DFT results

CaCu3Ga2 in P6/mmm / r2SCAN / photon-energy span of the hyperbolic band 0.00 eV / chroma √(a*² + b*²) 2 / CIELAB lightness 79.5 / color coordinate a* 2 / b* (yellowness/blueness) 0.0 / minimum ħω_p over polarizations 5.03 eV
Al₂Zr₄S in C2/m / r2SCAN+rVV10 / photon-energy span of the hyperbolic band 0.00 eV / chroma √(a*² + b*²) 2 / CIELAB lightness 75 / color coordinate a* 1 / b* (yellowness/blueness) 2 / minimum ħω_p over polarizations 2.85 eV
SnZrMg₂ in P4/mmm / r2SCAN / photon-energy span of the hyperbolic band 0.00 eV / chroma √(a*² + b*²) 4 / CIELAB lightness 75 / color coordinate a* 2 / b* (yellowness/blueness) 3 / minimum ħω_p over polarizations 3.56 eV
Y2Cu2In in P4/mbm / r2SCAN / photon-energy span of the hyperbolic band 0.00 eV / chroma √(a*² + b*²) 6 / CIELAB lightness 73 / color coordinate a* 6 / b* (yellowness/blueness) 0.0 / minimum ħω_p over polarizations 3.36 eV
Bi₃Se₄ in R-3m / r2SCAN+D4 / photon-energy span of the hyperbolic band 0.18 eV / chroma √(a*² + b*²) 8 / CIELAB lightness 77 / color coordinate a* -4 / b* (yellowness/blueness) -7 / minimum ħω_p over polarizations 1.64 eV
Ti₄CN in Imma / r2SCAN+rVV10 / photon-energy span of the hyperbolic band 0.00 eV / chroma √(a*² + b*²) 14 / CIELAB lightness 78 / color coordinate a* -2 / b* (yellowness/blueness) 14 / minimum ħω_p over polarizations 2.81 eV
ThCu3 in Cmcm / r2SCAN / photon-energy span of the hyperbolic band 0.00 eV / chroma √(a*² + b*²) 8 / CIELAB lightness 82 / color coordinate a* 0.00 / b* (yellowness/blueness) 8 / minimum ħω_p over polarizations 3.97 eV
Hf2NbTc3 in P4/mmm / r2SCAN+rVV10 / photon-energy span of the hyperbolic band 0.00 eV / chroma √(a*² + b*²) 6 / CIELAB lightness 75 / color coordinate a* 0.00 / b* (yellowness/blueness) -6 / minimum ħω_p over polarizations 5.93 eV